DFT results

Bi2MgMnS4Cl2 (C2/m) by r2SCAN meta-GGA → atomic volume 22.9 Å³ per atom
Co3Ir (P63/mmc) by r2SCAN meta-GGA → atomic volume 11.8 Å³ per atom
ScTaB4 (Immm) by r2SCAN meta-GGA → atomic volume 9.4 Å³ per atom
Ba2UF8 (I4/mmm) by r2SCAN+U → atomic volume 20.2 Å³ per atom